At the LAK on r²SCAN geometries level, an In atom (bonded to 5 O; 3.64 Å from the defect) at an O vacancy holding two H (charge +2; as one H on metal and a hydroxyl; the missing O was bonded to 2 Ga and 1 Zn; nearest metals Ga at 1.6 Å, Zn at 2.7 Å, Ga at 2.8 Å, Ga at 2.8 Å and Ga at 3.1 Å) in amorphous In-Ga-Zn oxide (In:Ga:Zn = 1:2:1) (remark: such values missed their lab check, which had only other elements; a learned potential made the glass) shows a C_Q(¹¹⁵In) of 133 MHz.

At the LAK on r²SCAN geometries level, an In atom (bonded to 5 O; 3.83 Å from the defect) at an O vacancy with one H 2.1 Å away (charge -1; as H on metal; the missing O was bonded to 2 Ga and 1 Zn; the metals nearest to the vacant site are Ga at 1.4 Å, Ga at 1.4 Å, Zn at 1.9 Å, Ga at 3.8 Å and In at 3.8 Å) in InGaZnO4 in a low-density amorphous state at 5.24 g/cm³ (remark: such values missed their lab check, which had only other elements; a learned potential made the glass; metals trap two of the electrons, and in HSE06 such forms are almost never as stable as charge +1) shows a C_Q(¹¹⁵In) of 256 MHz.

At the HSE06 on r²SCAN geometries level, an In atom (bonded to 6 O at 2.12 to 2.28 Å) in a-InZnO (In:Zn = 5:1) (pristine structure from quench run 5) (remark: such values missed their lab check, which had only other elements; a learned potential made the glass) shows a C_Q(¹¹⁵In) of 179 MHz.

At the r2SCAN meta-GGA level, an In atom (bonded to 6 O; 3.28 Å from the defect) at interstitial H (charge -1; as H on metal; nearest metals Ga at 1.7 Å, In at 2.3 Å, Ga at 2.9 Å, Ga at 3.2 Å and In at 3.3 Å) in amorphous In-Ga oxide (In:Ga = 3:1) (remark: such values missed their lab check, which had only other elements; a learned potential made the glass; usually not the lowest form at this charge) shows a C_Q(¹¹⁵In) of 189 MHz and an asymmetry parameter η of the electric field gradient tensor of 0.46.

At the HSE06 on r²SCAN geometries level, an In atom (bonded to 6 O at 2.09 to 2.56 Å) in amorphous In-Ga-Zn oxide (In:Ga:Zn = 10:1:1) (defect-free, quenched sample 7) (remark: such values missed their lab check, which had only other elements; a learned potential made the glass) shows a C_Q(¹¹⁵In) of 189 MHz.

At the r2SCAN meta-GGA level, an In atom (bonded to 5 O; 3.91 Å from the defect) at an O vacancy holding two H (charge +2; as one H on metal and a hydroxyl; the missing O was bonded to 2 In and 1 Zn; nearest metals In at 1.8 Å, Zn at 2.5 Å, Zn at 2.7 Å, In at 2.8 Å and Zn at 3.2 Å) in amorphous In-Ga-Zn oxide (In:Ga:Zn = 2:1:2) (remark: such values missed their lab check, which had only other elements; a learned potential made the glass; the structure isn't a minimum in HSE06; includes a lasting rearrangement of the glass) shows a C_Q(¹¹⁵In) of 352 MHz and an asymmetry parameter η of the electric field gradient tensor of 0.45.

At the r2SCAN meta-GGA level, an In atom (bonded to 6 O at 2.03 to 2.30 Å) in a-InGaO (In:Ga = 1:2) (pristine structure from quench run 4) (remark: such values missed their lab check, which had only other elements; a learned potential made the glass) shows a C_Q(¹¹⁵In) of 217 MHz and an asymmetry parameter η of the electric field gradient tensor of 0.68.

At the r2SCAN meta-GGA level, an In atom (bonded to 6 O; 3.64 Å from the defect) at interstitial H (charge +1; as a hydroxyl; nearest metals In at 2.6 Å, Ga at 2.6 Å, In at 2.7 Å, In at 3.1 Å and In at 3.2 Å) in a-In–Ga–Zn–O with cation ratio In:Ga:Zn = 2:1:3 (remark: such values missed their lab check, which had only other elements; a learned potential made the glass; includes a lasting rearrangement of the glass) shows a C_Q(¹¹⁵In) of 222 MHz and an asymmetry parameter η of the electric field gradient tensor of 0.36.